Simulation summary

- orthorhombic titanium nickel phosphide (Ti<sub>4</sub>Ni<sub>2</sub>P<sub>3</sub>) (space group Amm2, orthorhombic), (010) surface, 10.7 Å slab: r2SCAN+rVV10 density of states within about 0.2 eV of the Fermi energy 0.646 states/eV per atom
- tetragonal scandium oxide (Sc<sub>2</sub>O) (space group I4<sub>1</sub>/amd, tetragonal), (100) surface, 10.9 Å slab: HSE12s (remark: doubtful: it includes the strain energy of another functional's geometry) E<sub>surf</sub> 1.28 J/m2
- cubic potassium tantalum tin oxide (K<sub>2</sub>TaSnO<sub>6</sub>) (space group Fm-3m, cubic): DFT (r2SCAN) density of states within about 0.4 eV of the Fermi energy 0.497 states/eV per atom
- tetragonal ordered Ba<sub>0.75</sub>Ca<sub>0.25</sub> (space group P4/mmm, tetragonal), (110) surface, 16.9 Å slab: hybrid DFT (HSE06) calculated energy gap 0.00 eV